DFT results

Formula; Theory; Remark; Spin-summed Fermi surface area [Å⁻²]; Average carrier speed at the Fermi level [×10⁵ m/s]; g(EF), electronic density of states per atom at the Fermi level [states/(eV atom)]
L12 CuAu₃; DFT (r2SCAN); not checked against measurements; 29.8; 11.7; 0.282